Compound; Case; Theory; Result
hafnon (HfSiO₄); Nb_{Si} defect; HSE06; "d_min(Nb–O), q = +1 1.80 Å; off-center displacement of Nb (charge state +1) 0.00 Å; d_min(Nb–O), q = 0 1.86 Å; off-center displacement of Nb (charge state 0) 0.00 Å; d_min(Nb–O), q = -1 1.92 Å; off-center displacement of Nb (charge state -1) 0.00 Å"
α-BeO; Nb_{Be} defect; r2SCAN; "d_min(Nb–O), q = -4 2.08 Å; off-center displacement of Nb (charge state -4) 0.62 Å"